Within TASK, an oxygen vacancy (V_O) in the vicinity of the β-Ga₂O₃(2̄01)/amorphous SiO₂ interface (3.1 Å into the amorphous SiO2 from interface 2, at a site bonded to 2 Si) (remark: one site in one model; one charge is only metastable; includes a wider rearrangement of the stack; its rebonding leaves an atom further out short of a bond; not converged with the cell's size; the same calculation in HSE06 missed its lab check) is found to have a transition level above valence band of β-Ga2O3 (+2/+1) of 4.29 eV.

Within HISS, C on O's site near the interface of amorphous Al2O3 on β-Ga2O3(-201) (0.8 Å into the β-Ga2O3 from interface 1) (remark: one site in one model; the defect moves or rebonds away from this site; includes a wider rearrangement of the stack; the same calculation in HSE06 missed its lab check) is found to have a transition level above valence band of β-Ga2O3 (+6/+4) of 3.20 eV.